TiAuIn2 in P4/mmm; HSE06; volume per atom: 19.1 Å³ per atom
ordered ZnSe0.8Te0.2 in I-4m2, +1% biaxial strain in the (100) plane; HSEsol; volume per atom: 23.7 Å³ per atom